Q: What does HSE06 on r2SCAN geometries give for an O atom (neighbours Ga at 1.93 Å (which has 5 O), In at 2.22 Å (5 O), In at 2.27 Å (4 O), In at 2.34 Å (6 O); 2.65 Å from the defect) at an O vacancy (charge +1; the missing O was bonded to 1 In and 3 Zn; nearest metals Zn at 2.0 Å, In at 2.1 Å, Zn at 2.2 Å, Zn at 2.5 Å and Zn at 3.4 Å) in InGaZnO₄ in the amorphous state (remark: a learned potential made the glass; it may ionize in a larger cell; this form is never the stable one in HSE06)?
A: The integrated s spin density within the atom's PAW sphere is 0.011 electrons and the p-orbital spin population in the atom's PAW sphere is 0.048 electrons.